CrB-type ZrSi, dilute Ag solute by r²SCAN → heat of solution of Ag on Zr's site 1.69 eV, heat of solution of Ag on Zr's site at saturation 1.69 eV, change of volume by one atom of Ag on Zr's site 0.6 Å³, binding energy of Ag on Zr's site with a vacancy 0.35 eV